First-principles data

Calculations on P on Si's site next to interstitial H in alpha-quartz SiO2 in P3221 (charge -1, spin 1/2, about C1 symmetry, nucleus: O with 1 Si at 1.59 Å and 1 P at 1.77 Å, 1.77 Å from the atom with the most spin) with PBEsol on HSE06 geometries (remark: this charge is never the stable one) yield an a<sub>iso</sub>(¹⁷O) of -90.0 MHz, a ¹⁷O dipolar hyperfine coupling T (A∥ = a<sub>iso</sub> + 2T) of -13.7 MHz, a C<sub>Q</sub>(¹⁷O) of -6.50 MHz and a site spin magnetisation (Voronoi-cell integration) of 0.100 electrons.